DFT results

* HfZrO4 (Pc), Al on Hf's site next to N on O's site, polar orthorhombic phase, Hf and Zr in alternate (001) planes, charge +1, spin 1/2, on the O site with 2 Hf and 1 Zr at a mean 2.11 Å, about C1 symmetry: r2SCAN on HSE06 geometries combined contribution of all aluminum atoms to the net spin magnetisation -0.01 electrons, combined contribution of all hafnium atoms to the net spin magnetisation 0.01 electrons, combined contribution of all nitrogen atoms to the net spin magnetisation 0.80 electrons, combined contribution of all oxygen atoms to the net spin magnetisation 0.20 electrons, combined contribution of all zirconium atoms to the net spin magnetisation 0.00 electrons
* wurtzite AlN (P63mc), Ge on Al's site next to a vacancy of Al, charge -1, spin 1/2, about Cs symmetry: PBEsol on HSE06 geometries combined contribution of all aluminum atoms to the net spin magnetisation 0.02 electrons, combined contribution of all germanium atoms to the net spin magnetisation 0.00 electrons, combined contribution of all nitrogen atoms to the net spin magnetisation 0.98 electrons
* α-Al2O3 (R-3c), La on Al's site next to La on Al's site, charge -1, spin 1/2, about C1 symmetry: hybrid DFT (HSE06) combined contribution of all aluminum atoms to the net spin magnetisation 0.08 electrons, combined contribution of all lanthanum atoms to the net spin magnetisation 0.56 electrons, combined contribution of all oxygen atoms to the net spin magnetisation 0.37 electrons
* rutile TiO₂ (P4₂/mnm), Hᵢ-Al_Ti associate, q = +1, S = 1/2, approximately C1 symmetry: DD-PBE0 on HSE06 geometries combined contribution of all aluminum atoms to the net spin magnetisation -0.01 electrons, combined contribution of all hydrogen atoms to the net spin magnetisation 0.00 electrons, combined contribution of all oxygen atoms to the net spin magnetisation 1.06 electrons, combined contribution of all titanium atoms to the net spin magnetisation -0.05 electrons
* rock-salt MgO, V_Mg-Al_Mg associate, q = 0, S = 1/2, approximate Cs symmetry: r2SCAN on HSE06 geometries (remark: HSE06, which gave the structure, may spread the hole too far; its structure isn't quite that of the measured centre) combined contribution of all aluminum atoms to the net spin magnetisation 0.00 electrons, combined contribution of all magnesium atoms to the net spin magnetisation -0.02 electrons, combined contribution of all oxygen atoms to the net spin magnetisation 1.02 electrons
* h-BN (P63/mmc), Al on B's site next to N on B's site, at the measured lattice, charge -1, spin 1/2, about C1 symmetry: PBEsol on HSE06 geometries (remark: this charge is never the stable one; a lower, rearranged state exists) combined contribution of all aluminum atoms to the net spin magnetisation 0.23 electrons, combined contribution of all boron atoms to the net spin magnetisation 0.48 electrons, combined contribution of all nitrogen atoms to the net spin magnetisation 0.28 electrons